DFT results

| Formula | Symmetry | Theory | Remark | Magnetic moment [μB/atom] |
|---|---|---|---|---|
| Ta3Se | P42/nbc | r2SCAN+rVV10 | - | 0.0 |
| PbCs2O3 | No. 63 | HSE06 hybrid DFT | - | 0.0 |
| K3Sr2Ca2Bi3F20 | I41/amd | r2SCAN meta-GGA | - | 0.0 |
| SnCa2SrTe4 | No. 166 | r2SCAN+rVV10 | - | 0.0 |
| Co3VSi6 | No. 116 | r2SCAN meta-GGA | - | 0.0 |
| TaCu2S4 | No. 121 | r2SCAN+D4 | the magnetic order is undecided | 0.0 |
| BaSb2Te4 | Cmcm | r2SCAN+rVV10 | - | 0.0 |
| AuCo7As16O48 | No. 12 | r2SCAN+U | the magnetic order is undecided | 0.0 |
| RuNiTe4 | No. 14 | r2SCAN+rVV10 | - | 0.0 |
| Co2Mg3Ge | No. 227 | r2SCAN meta-GGA | - | 0.0 |
| Hf2Si3 | Pmma | r2SCAN meta-GGA | - | 0.0 |
| Ti6AlO3 | No. 194 | DFT (PBEsol) | - | 0.0 |
| Al2Ni6C | No. 225 | r2SCAN meta-GGA | - | 0.0 |
| Nb8Li5O16 | No. 164 | DFT (PBEsol) | - | 0.0 |
| CdMgTe2 | No. 122 | r2SCAN meta-GGA | - | 0.0 |
| Bi2Se | No. 164 | r2SCAN+rVV10 | - | 0.0 |
| Ca2BeGeSiO7 | P21 | r2SCAN+rVV10 | - | 0.0 |
| K2Br | No. 194 | r2SCAN meta-GGA | - | 0.0 |
| HgAg3Pd4 | No. 63 | r2SCAN meta-GGA | - | 0.0 |
| Zr7NiTe14 | No. 143 | r2SCAN meta-GGA | - | 0.0 |
| Mg4MnO5 | I4/m | r2SCAN+rVV10 | - | 0.0 |
| Bi6Sr13O4 | No. 99 | r2SCAN meta-GGA | - | 0.0 |
| Bi2Rb2Si3O12 | No. 198 | r2SCAN meta-GGA | - | 0.0 |
| Ga7TcSi7O28P | No. 1 | r2SCAN meta-GGA | the magnetic order is undecided | 0.1 |